Simulation summary

r2SCAN predicts that the (100) facet of MnFe2Ni3 in #129 (slab thickness = 3.5 Å) (remark: doubtful) has a near-E_F spin polarization of -63.20 %.
SCAN+rVV10 gives Mn2IrAl in #216 (remark: doubtful) a near-E_F spin polarization of -8.08 %.
SCAN+rVV10 predicts that a neutral W vacancy (site 3 of 3) in VW3Se8 in Pmm2 (24-atom cell) has a near-E_F spin polarization of -7.42 % and a largest atomic spin magnetic moment of 0.872 μB.
HISS predicts that the (100) facet of YFe2BSi in #107 (slab thickness = 5.6 Å) (remark: doubtful) has a near-E_F spin polarization of 16.77 %.
PBEsol predicts that the (110) surface of MnFe2CoNi2 in P4mm (6.9 Å film) has a near-E_F spin polarization of -34.75 % and a largest atomic spin magnetic moment of 3.738 μB.
r2SCAN predicts that the (110) facet of Ta2MoMn in #123 (slab thickness = 6.6 Å) (remark: doubtful) has a near-E_F spin polarization of -32.81 %.
PBEsol gives V substituting for In in rock-salt InSe in Fm-3m (12.5% V) a near-E_F spin polarization of -0.28 % and a largest atomic spin magnetic moment of 1.994 μB.
HSE06 gives a (100)-oriented film of MnPd2Ga (~8 Å thick ({110} of the parent tetragonal lattice), outermost Ga replaced by In) (remark: doubtful) a near-E_F spin polarization of -4.57 %.
HSE03 predicts that the (11-20) surface of Mn3Co3Si2 in R3m (3.9 Å film) (remark: doubtful) has a near-E_F spin polarization of 9.86 %.
HSE06 gives a (0001) film of Co2Se3 (about 10 Å thick, with Mn for the outermost Co) a near-E_F spin polarization of 91.42 %.
r2SCAN gives the (110) facet of MnPd2Sn in #225 (slab thickness = 8.9 Å) (remark: doubtful) a near-E_F spin polarization of -13.64 %.
PBEsol predicts that NdPtIn in #189 has a near-E_F spin polarization of 68.91 % and a largest atomic spin magnetic moment of 3.240 μB.